At the DFT (r2SCAN) level, skutterudite CoP3 shows an E_form of -0.51 eV atom⁻¹. In the lab, CoP3 (Im-3) shows a formation enthalpy of -64 kcal/mol (298 K).
At the DFT (r2SCAN) level, ZnZrN2 (No. 141) shows an E_form of -1.05 eV atom⁻¹.